1. elemental silicon (Fd3̄m), As dopant at an Si lattice site, 1/2⟨110⟩{001} Lomer edge dislocation,, Burgers vector 1/2⟨110⟩, line along ⟨110⟩, glide plane (001), core structure: 5/7 ring, one defect per 15.4 Å of line: dielectric-dependent r2SCAN hybrid on r2SCAN geometries (remark: the same calculation in r2SCAN missed its lab check; the crystal between the cell's cores is strongly sheared) binding energy to the dislocation in charge state +1 (positive = attractive) 0.33 eV
2. gallium monoarsenide (F4̄3m), oxygen on the arsenic sublattice at the As-core 30° Shockley partial dislocation, Burgers vector 1/6⟨112⟩, line along ⟨110⟩, glide plane (111), core structure: glide set, with its core atoms paired along the line, one defect per 16.0 Å of line: dielectric-dependent r2SCAN hybrid on r2SCAN geometries (remark: the same calculation in r2SCAN missed its lab check in Si; includes the potential of a charged line, which depends on the cell) defect–dislocation binding energy at midgap E_F, q = -1 at the core and q = +1 in the bulk, positive for attraction 1.81 eV
3. gallium mononitride (P6₃mc), Mn replacing Ga at a screw-type threading dislocation with a c-type Burgers vector, Burgers vector b = [0001], ξ ∥ [0001], most stable core structure found, defect spacing of 10.4 Å along the dislocation line: HSE06 on r2SCAN geometries (remark: the same calculation in r2SCAN missed its lab check in Si) defect–dislocation binding energy at midgap E_F, q = +1 at the core and q = 0 in the bulk, positive for attraction 1.76 eV, binding energy to the dislocation in charge state +1 (positive = attractive) 2.52 eV, binding energy to the dislocation in charge state 0 (positive = attractive) 1.50 eV, binding energy to the dislocation in charge state -1 (positive = attractive) 1.05 eV
4. SiC (P63mc), In on Si's site at the C core of the basal 30° Shockley partial, 4H polytype, Burgers vector 1/3⟨1-100⟩, line along ⟨11-20⟩, glide plane (0001), core structure: glide set, with its core atoms paired along the line, one defect per 12.3 Å of line: dielectric-dependent r2SCAN hybrid on r2SCAN geometries (remark: the same calculation in r2SCAN missed its lab check in Si) binding energy to the dislocation in charge state -1 (positive = attractive) 0.94 eV
5. elemental rhodium (Fm3̄m), Ni solute substituting for Rh at the 60° dislocation with Burgers vector 1/2⟨110⟩, b = 1/2⟨110⟩, line direction ⟨110⟩, slip plane (111), defect spacing of 8.0 Å along the line: PBEsol (remark: the same calculation in r2SCAN missed its lab check in other metals) segregation energy to the dislocation, sign chosen so that positive means attraction 0.41 eV